We ran transition-state theory on ωB97M-V//r²SCAN+rVV10 on the reaction C2H3O2* + H2 → AcOH + H* at a full inhibitor layer of acetic acid (bound by AcOH + OH* → C2H3O2* + H2O; 4.1 per nm²) on a-TiO2 with an OH site density of 4.1 sites/nm² (A = 1.46 nm², P = 10 Pa) (remark: r2SCAN+rVV10 missed its lab check on layers' densities and losses; a higher saddle may lie on the way; one patch of a glass that a learned potential made; the loss may only thin the layer) and found that its log10 of the site-normalized net reaction rate in s⁻¹ at 150 °C, with competing channels neglected is -18.9, its log10 of the site-normalized net reaction rate in s⁻¹ at 250 °C, with competing channels neglected is -14.6, its log10 of the site-normalized net reaction rate in s⁻¹ at 350 °C, with competing channels neglected is -11.7 and its log10 of the site-normalized net reaction rate in s⁻¹ at 450 °C, with competing channels neglected is -9.6.
When a coherent epitaxial Cu film on Ti(0001) (3-monolayer film) is calculated with r²SCAN+rVV10 (remark: the slab's magnetism may be an artefact), the work function is 4.54 eV, the shortest distance between the first layer and substrate Ti atoms is 2.66 Å, the magnitude of the Hirshfeld spin moment per top-layer atom is 0.00 Bohr magnetons and the top-layer d-band center, εd − EF is -2.16 eV.
When tetrakis(dimethylamido)hafnium adsorbed on a full inhibitor layer of CF3COOH (bound by CF3COOH + OH* → C2O2F3* + H2O; 4.2 per nm²), less one molecule per cell, on amorphous HfO2 with 6.7 OH per nm² (1.19 nm² cell) is calculated with transition-state theory on rev-vdW-DF2//r²SCAN+rVV10 (remark: not checked against measurements; one patch of a glass that a learned potential made; with estimated vibrations), the log10 of the first-order rate constant for molecular desorption in s⁻¹ at 150 °C is 11.9.
When gaseous GeH(OH)3⁻ (doublet, anion of: trihydroxygermane) is calculated with ωB97X-D3(BJ) (remark: the ion is at best metastable), the centre-to-ligand Ge–H distance is 1.639 Å, the minimum Ge–O distance between central atom and ligand is 1.834 Å, the longest center-to-ligand Ge–O distance is 1.970 Å, the narrowest H–Ge–O angle is 94 degrees, the maximum H-Ge-O angle is 172 degrees and the smallest angle between two Ge–O bonds at the same Ge atom is 90 degrees.
When tetragonal (P42/nmc) HfO2 with Mg on 3.12% of the cation sites and compensating vacancies on 1.56% of the O sites (clamped to the polar phase's (001) plane at 0% biaxial strain, in its own lowest orientation, one quasi-random Hf31MgO63 cell) is calculated with DFT (LDA) (remark: not checked against measurements; the tetragonal cell is distorted, and is tetragonal only on average), the shortest edge length of the pseudo-cubic unit cell is 4.975 Å, the intermediate-length cell edge in the pseudocubic setting is 5.035 Å and the largest pseudocubic lattice parameter is 5.174 Å.
When N on O's site in amorphous In-Zn oxide (In:Zn = 1:1) (at an O site originally bonded to Zn at 1.95 Å, In at 2.05 Å, In at 2.11 Å) is calculated with HSE06 (relaxed in HSE06) (remark: a learned potential made the glass; not checked against measurements, and a related check on crystals missed; the RPA puts such levels lower in energy; one site in one model), the transition level ε(1-/1+) measured down from the CBM is 0.28 eV.
When an In atom (bonded to 5 O at 2.04 to 2.17 Å) in amorphous phase of In-Ga-Zn-O with 10:1:1 cation stoichiometry (pristine, quenched model 2) is calculated with r²SCAN with semicore states (remark: such values missed their lab check, which had only other elements; a learned potential made the glass), the nuclear quadrupole interaction constant C_Q(¹¹⁵In) is 186 MHz.
When the etch step Cl2(g) → 2 Cl (each on 1 Si) (Cl2 breaking its Cl-Cl bond) on clean Si(100) p(2×2) with asymmetric dimers (A = 1.18 nm² per surface cell) is calculated with r²SCAN+rVV10 (remark: not checked against measurements), the reaction energy with the separated reactants as the zero of energy is -5.37 eV and the ΔE (separated reactants → product, best site) is -5.53 eV.